When Be2Ga5P5Se2 [Imm2] is calculated with derived from a search for surface states (r2SCAN), the surface band gap as a percentage of the bulk gap at the semi-local level is 100 %.

We ran derived from a search for surface states (r2SCAN+rVV10) on MgZn2Be3Te6 [I-42d] (remark: may differ on a face or cut of like energy) and found that its surface band gap as a percentage of the bulk gap at the semi-local level is 95 %.

When ZnSiN2 (zinc silicon nitride) [Pmc21] is calculated with derived from a search for surface states (r2SCAN), the surface band gap as a percentage of the bulk gap at the semi-local level is 78 %.

We ran derived from a search for surface states (r2SCAN) on Lu4Sn3O12 [P-1] (remark: may differ on a face or cut of like energy) and found that its surface band gap as a percentage of the bulk gap at the semi-local level is 88 %.